Calculated properties

GGA-PBEsol predicts that hcp Cu has a near-Fermi-level density of states (DOS, window half-width ≈ 0.2 eV) of 0.321 states/eV per atom and a Fermi-surface average of v_F of 10.02 10⁵ m/s.
GGA-PBE gives CoSnS3 (space group R3c) (spins alternating (0001) planes) a near-Fermi-level density of states (DOS, window half-width ≈ 0.2 eV) of 0.539 states/eV per atom, a largest atomic spin magnetic moment of 0.000 μB and an E − E(FM start) of 43.08 meV per Co atom.
PBE+D3 predicts that β-In2Se3 (remark: doubtful) has a near-Fermi-level density of states (DOS, window half-width ≈ 0.2 eV) of 0.089 states/eV per atom.
GGA-PBEsol predicts that orthorhombic Au5PdSn2 (space group No. 25) has a near-Fermi-level density of states (DOS, window half-width ≈ 0.2 eV) of 0.306 states/eV per atom.
GGA-PBEsol gives cubic Ca3In (space group No. 225) (ε_biax = +1% in the (001) plane) a near-Fermi-level density of states (DOS, window half-width ≈ 0.2 eV) of 0.703 states/eV per atom, a Fermi-surface average of v_F of 4.000 10⁵ m/s, a ΔE vs. the undeformed cell of 0.503 meV atom⁻¹ and a direction-averaged in-plane stress σ_ip (positive for tension) of 0.288 GPa.
GGA-PBE predicts that trigonal MoSi4C5 (space group No. 156) ([11-20] axis strained uniaxially by +1.6%) has a near-Fermi-level density of states (DOS, window half-width ≈ 0.2 eV) of 0.154 states/eV per atom.
LDA (VWN) predicts that hcp Y (space group No. 194) ([11-20] axis strained uniaxially by -1.5%) has a near-Fermi-level density of states (DOS, window half-width ≈ 0.2 eV) of 2.039 states/eV per atom and a Fermi-surface average of v_F of 2.495 10⁵ m/s.
GGA-PBE predicts that monoclinic ZrTi3Si3Ge (space group No. 6) (ε_biax = -2.25% in the (001) plane) has a near-Fermi-level density of states (DOS, window half-width ≈ 0.2 eV) of 0.323 states/eV per atom, a ΔE vs. the undeformed cell of 13.54 meV atom⁻¹ and a direction-averaged in-plane stress σ_ip (positive for tension) of -6.018 GPa.